First-principles data

Formula; Space group; System; Method; Remark; Result; lab value
delafossite CuSmO2; -; 300 K; DFT (r2SCAN); -; "lattice thermal conductivity (κl) along [100] 12 W m-1 K-1; lattice thermal conductivity along the b axis 12 W m-1 K-1; κL,c 11 W m-1 K-1"; -
HfLa2O5; C2/c; 300 K; DFT (r2SCAN); -; "lattice thermal conductivity (κl) along [100] 2.6 W m-1 K-1; lattice thermal conductivity along the b axis 2.9 W m-1 K-1; κL,c 2.9 W m-1 K-1"; -
Fe2SrBa2O6; I4/mmm; 600 K; r²SCAN+U; -; "lattice thermal conductivity (κl) along [100] 3.3 W m-1 K-1; lattice thermal conductivity along the b axis 3.3 W m-1 K-1; κL,c 2.0 W m-1 K-1"; -
HfTeO5; C2/c; at 300 K; DFT (r2SCAN); -; "lattice thermal conductivity 13 W m-1 K-1; isotopically pure lattice thermal conductivity 13 W m-1 K-1; κph with boundary scattering for 100 nm grains 8.3 W m-1 K-1; lattice thermal diffusivity (D_lat) 5.1 mm²/s; volumetric heat capacity at constant volume 2.44 MJ/(m³ K); heat-capacity-weighted anharmonic linewidth-to-frequency ratio in percent 1.5"; -
rhombohedral DyOF; -; 300 K; DFT (r2SCAN); -; "lattice thermal conductivity (κl) along [100] 7.8 W m-1 K-1; lattice thermal conductivity along the b axis 7.8 W m-1 K-1; κL,c 5.2 W m-1 K-1"; -
RhCoNiO4; P4122; 300 K; r²SCAN+U; -; "lattice thermal conductivity 18 W m-1 K-1; isotopically pure lattice thermal conductivity 18 W m-1 K-1; κph with boundary scattering for 100 nm grains 8.7 W m-1 K-1; lattice thermal diffusivity (D_lat) 5.9 mm²/s; volumetric heat capacity at constant volume 3.02 MJ/(m³ K); heat-capacity-weighted anharmonic linewidth-to-frequency ratio in percent 0.92"; -
harmunite (Fe2CaO4); -; 600 K; r²SCAN+U; -; "lattice thermal conductivity 3.8 W m-1 K-1; isotopically pure lattice thermal conductivity 3.8 W m-1 K-1; κph with boundary scattering for 100 nm grains 3.4 W m-1 K-1; lattice thermal diffusivity (D_lat) 1.1 mm²/s; volumetric heat capacity at constant volume 3.64 MJ/(m³ K); heat-capacity-weighted anharmonic linewidth-to-frequency ratio in percent 5.2"; -
orthorhombic Nd2S3; -; 300 K; DFT (r2SCAN); -; "lattice thermal conductivity 2.7 W m-1 K-1; isotopically pure lattice thermal conductivity 2.7 W m-1 K-1; κph with boundary scattering for 100 nm grains 2.0 W m-1 K-1; lattice thermal diffusivity (D_lat) 1.7 mm²/s; volumetric heat capacity at constant volume 1.61 MJ/(m³ K); heat-capacity-weighted anharmonic linewidth-to-frequency ratio in percent 2.0"; thermal conductivity 2.26 W/(m K) (α, 300 K)
alpha-RuP4; P21/c; 600 K; DFT (r2SCAN); -; "lattice thermal conductivity 9.9 W m-1 K-1; isotopically pure lattice thermal conductivity 10 W m-1 K-1; κph with boundary scattering for 100 nm grains 6.7 W m-1 K-1; lattice thermal diffusivity (D_lat) 3.9 mm²/s; volumetric heat capacity at constant volume 2.52 MJ/(m³ K); heat-capacity-weighted anharmonic linewidth-to-frequency ratio in percent 1.1"; -
defect chalcopyrite In2CdTe4; -; 600 K; r²SCAN+rVV10; -; "lattice thermal conductivity (κl) along [100] 1.2 W m-1 K-1; lattice thermal conductivity along the b axis 1.2 W m-1 K-1; κL,c 1.3 W m-1 K-1"; -
MgSr2SbAs; Cmc21; 600 K; r²SCAN+rVV10; -; "lattice thermal conductivity 1.4 W m-1 K-1; isotopically pure lattice thermal conductivity 1.4 W m-1 K-1; κph with boundary scattering for 100 nm grains 1.1 W m-1 K-1; lattice thermal diffusivity (D_lat) 1.1 mm²/s; volumetric heat capacity at constant volume 1.31 MJ/(m³ K); heat-capacity-weighted anharmonic linewidth-to-frequency ratio in percent 2.7"; -
Ba5Nb4O15; P-3m1; at 600 K; DFT (r2SCAN); -; "lattice thermal conductivity 1.7 W m-1 K-1; isotopically pure lattice thermal conductivity 1.7 W m-1 K-1; κph with boundary scattering for 100 nm grains 1.6 W m-1 K-1; lattice thermal diffusivity (D_lat) 0.63 mm²/s; volumetric heat capacity at constant volume 2.70 MJ/(m³ K); heat-capacity-weighted anharmonic linewidth-to-frequency ratio in percent 6.3"; -
ScCoAl5; P4/mmm; at 600 K; DFT (r2SCAN); "metallic, and in good metals electrons carry most of the heat; by r2SCAN, their part is 68 W/(m K) at 300 K; the lattice part leaves out scattering by electrons, so may be too high"; "lattice thermal conductivity (κl) along [100] 6.4 W m-1 K-1; lattice thermal conductivity along the b axis 6.4 W m-1 K-1; κL,c 5.3 W m-1 K-1"; -
MnF3; C2/c; 600 K; r²SCAN+U; -; "lattice thermal conductivity 2.4 W m-1 K-1; isotopically pure lattice thermal conductivity 2.4 W m-1 K-1; κph with boundary scattering for 100 nm grains 2.2 W m-1 K-1; lattice thermal diffusivity (D_lat) 0.77 mm²/s; volumetric heat capacity at constant volume 3.11 MJ/(m³ K); heat-capacity-weighted anharmonic linewidth-to-frequency ratio in percent 7.2"; -
ZrBa4Se6; R-3c; 300 K; r²SCAN+rVV10; -; "lattice thermal conductivity (κl) along [100] 1.1 W m-1 K-1; lattice thermal conductivity along the b axis 1.1 W m-1 K-1; κL,c 1.5 W m-1 K-1"; -
GaNiAgF6; P-31c; 600 K; r²SCAN+U; -; "lattice thermal conductivity 1.2 W m-1 K-1; isotopically pure lattice thermal conductivity 1.2 W m-1 K-1; κph with boundary scattering for 100 nm grains 1.2 W m-1 K-1; lattice thermal diffusivity (D_lat) 0.41 mm²/s; volumetric heat capacity at constant volume 2.93 MJ/(m³ K); heat-capacity-weighted anharmonic linewidth-to-frequency ratio in percent 7.3"; -
WNi2Se4; I-42m; 300 K; r²SCAN+rVV10; -; "lattice thermal conductivity (κl) along [100] 5.0 W m-1 K-1; lattice thermal conductivity along the b axis 5.0 W m-1 K-1; κL,c 1.0 W m-1 K-1"; -
RuNiSbO6; P-31c; 300 K; r²SCAN+U; -; "lattice thermal conductivity (κl) along [100] 13 W m-1 K-1; lattice thermal conductivity along the b axis 13 W m-1 K-1; κL,c 7.7 W m-1 K-1"; -
AlZnSbTe; R3m; 600 K; r²SCAN+rVV10; -; "lattice thermal conductivity (κl) along [100] 7.2 W m-1 K-1; lattice thermal conductivity along the b axis 7.2 W m-1 K-1; κL,c 6.7 W m-1 K-1"; -
FeInB2O6; R-3; 300 K; r²SCAN+U; -; "lattice thermal conductivity 14 W m-1 K-1; isotopically pure lattice thermal conductivity 14 W m-1 K-1; κph with boundary scattering for 100 nm grains 8.1 W m-1 K-1; lattice thermal diffusivity (D_lat) 5.3 mm²/s; volumetric heat capacity at constant volume 2.68 MJ/(m³ K); heat-capacity-weighted anharmonic linewidth-to-frequency ratio in percent 1.1"; -
GaNiTa; F-43m; 600 K; DFT (r2SCAN); -; "lattice thermal conductivity 13 W m-1 K-1; isotopically pure lattice thermal conductivity 13 W m-1 K-1; κph with boundary scattering for 100 nm grains 6.6 W m-1 K-1; lattice thermal diffusivity (D_lat) 4.9 mm²/s; volumetric heat capacity at constant volume 2.63 MJ/(m³ K); heat-capacity-weighted anharmonic linewidth-to-frequency ratio in percent 1.1"; -
Mn3Cu2O8; C2/m; 300 K; r²SCAN+U; -; "lattice thermal conductivity 14 W m-1 K-1; isotopically pure lattice thermal conductivity 15 W m-1 K-1; κph with boundary scattering for 100 nm grains 8.1 W m-1 K-1; lattice thermal diffusivity (D_lat) 4.9 mm²/s; volumetric heat capacity at constant volume 2.98 MJ/(m³ K); heat-capacity-weighted anharmonic linewidth-to-frequency ratio in percent 1.1"; -
Ni3(AsO4)2; Cmce; at 300 K; r²SCAN+U; -; "lattice thermal conductivity 15 W m-1 K-1; isotopically pure lattice thermal conductivity 15 W m-1 K-1; κph with boundary scattering for 100 nm grains 7.9 W m-1 K-1; lattice thermal diffusivity (D_lat) 5.2 mm²/s; volumetric heat capacity at constant volume 2.88 MJ/(m³ K); heat-capacity-weighted anharmonic linewidth-to-frequency ratio in percent 1.3"; -
As2Te2S; P-1; 600 K; r²SCAN+rVV10; -; "lattice thermal conductivity (κl) along [100] 0.49 W m-1 K-1; lattice thermal conductivity along the b axis 0.60 W m-1 K-1; κL,c 0.41 W m-1 K-1"; -
BiCa2SrN; P4/mmm; 600 K; r²SCAN+rVV10; -; "lattice thermal conductivity (κl) along [100] 2.3 W m-1 K-1; lattice thermal conductivity along the b axis 2.3 W m-1 K-1; κL,c 1.8 W m-1 K-1"; -
CaZrS3; Pnma; at 600 K; DFT (r2SCAN); -; "lattice thermal conductivity (κl) along [100] 1.4 W m-1 K-1; lattice thermal conductivity along the b axis 1.9 W m-1 K-1; κL,c 0.97 W m-1 K-1"; -
MoMnSr2O6; P21/c; 300 K; r²SCAN+U; -; "lattice thermal conductivity (κl) along [100] 2.5 W m-1 K-1; lattice thermal conductivity along the b axis 2.4 W m-1 K-1; κL,c 2.6 W m-1 K-1"; -
NaFe(SeO4)2; C2/m; at 300 K; r²SCAN+U; -; "lattice thermal conductivity 1.9 W m-1 K-1; isotopically pure lattice thermal conductivity 1.9 W m-1 K-1; κph with boundary scattering for 100 nm grains 1.7 W m-1 K-1; lattice thermal diffusivity (D_lat) 0.85 mm²/s; volumetric heat capacity at constant volume 2.29 MJ/(m³ K); heat-capacity-weighted anharmonic linewidth-to-frequency ratio in percent 4.7"; -
ScLa3O6; R-3; 300 K; DFT (r2SCAN); -; "lattice thermal conductivity (κl) along [100] 5.6 W m-1 K-1; lattice thermal conductivity along the b axis 5.6 W m-1 K-1; κL,c 4.9 W m-1 K-1"; -
In2CdGeN4; I-42m; 600 K; DFT (r2SCAN); -; "lattice thermal conductivity (κl) along [100] 16 W m-1 K-1; lattice thermal conductivity along the b axis 16 W m-1 K-1; κL,c 14 W m-1 K-1"; -
AlSiCN; P3m1; at 600 K; DFT (r2SCAN); -; "lattice thermal conductivity 110 W m-1 K-1; isotopically pure lattice thermal conductivity 110 W m-1 K-1; κph with boundary scattering for 100 nm grains 52 W m-1 K-1; lattice thermal diffusivity (D_lat) 33 mm²/s; volumetric heat capacity at constant volume 3.38 MJ/(m³ K); heat-capacity-weighted anharmonic linewidth-to-frequency ratio in percent 0.48"; -
ZnCaBaP2; Cmc21; 600 K; r²SCAN+rVV10; -; "lattice thermal conductivity 1.4 W m-1 K-1; isotopically pure lattice thermal conductivity 1.4 W m-1 K-1; κph with boundary scattering for 100 nm grains 1.1 W m-1 K-1; lattice thermal diffusivity (D_lat) 0.87 mm²/s; volumetric heat capacity at constant volume 1.66 MJ/(m³ K); heat-capacity-weighted anharmonic linewidth-to-frequency ratio in percent 4.6"; -